Simulation summary

At the rev-vdW-DF2 level, the reaction cyclo[CH(SiH3)CHCHCHCH]* → (Cp)* + SiH3* on Si-terminated MnP-type RhSi(011) (axes b < a < c) (remark: this method missed its lab check; it probably has a faster way to split; only an estimate, as no saddle converged) shows a transition-state level on the energy profile, with the gas-phase reactant as zero of -1.46 eV.
At the RPBE//rev-vdW-DF2 level, the reaction Si2Cl6* → 2 SiCl3* on Si-terminated PtSi(011) (axes b < a < c) (remark: DFT didn't follow the whole path) shows a transition-state level on the energy profile, with the gas-phase reactant as zero of 1.29 eV.
According to r²SCAN+rVV10//rev-vdW-DF2, the reaction Ru(EtCp)(dmpd)* → Ru(EtCp)* + dmpd* on Ru(0001) precovered with 5.0 H per nm² (1.59 nm² cell, dmpd: 2,4-dimethylpentadienyl) (remark: the same calculation in rev-vdW-DF2 missed its lab check on clean surfaces' barriers; the search may have missed a lower arrangement of the layer; any barrier to entering the layer is left out; DFT didn't follow the whole path) has a transition-state level on the energy profile, with the gas-phase reactant as zero of -1.16 eV.
According to RPBE//rev-vdW-DF2, the reaction Al(CH3)2Cl* → Al(CH3)Cl* + CH3* on Al-terminated θ-CuAl2(001) precovered with 21.9 Cu per nm² (1.46 nm² cell) (remark: the layer has a lower arrangement that the search missed; the barrier may be too high, as the path starts above the reactants' lowest state; the surface itself rearranges; counts from the reactant's rearranged layer; the top may be too high, as its layer is in a higher form than the reactant's; the layer is metastable) has a transition-state level on the energy profile, with the gas-phase reactant as zero of 0.48 eV and a coverage-induced shift of the transition-state energy from its clean-surface value, both relative to the gas phase of 0.61 eV.
According to RPBE//rev-vdW-DF2, the reaction CH3Cl* → CH3* + Cl* on Ir(111) (remark: a stray imaginary mode, so a lower structure may lie near; the program warned about an electronic state) has a transition-state level on the energy profile, with the gas-phase reactant as zero of 1.40 eV.
According to rev-vdW-DF2, AlH2I* → AlH2* + I* on Al/Ir-terminated IrAl(110) (remark: this method missed its lab check; the barrier may be far too high, as the path may not begin at the reactant's lowest pose; the saddle is mainly another motion than the bond's breaking) has a transition-state level on the energy profile, with the gas-phase reactant as zero of -3.01 eV.
At the optB88-vdW//rev-vdW-DF2 level, the reaction CoCp2* → Co(cyclo[CCHCHCHCH])(Cp)* + H* on Al/Co-terminated CoAl(110) (remark: the same calculation in rev-vdW-DF2 missed its lab check) shows a transition-state level on the energy profile, with the gas-phase reactant as zero of -1.12 eV.
At the optB88-vdW//rev-vdW-DF2 level, the reaction Mo(C6H6)2* → Mo(cyclo[CCHCHCHCHCH])(C6H6)* + H* on Mo(110) precovered with 1.7 C6H6 per nm² (1.75 nm² cell) (remark: the same calculation in rev-vdW-DF2 missed its lab check on clean surfaces' barriers; any barrier to entering the layer is left out) shows a transition-state level on the energy profile, with the gas-phase reactant as zero of -0.66 eV.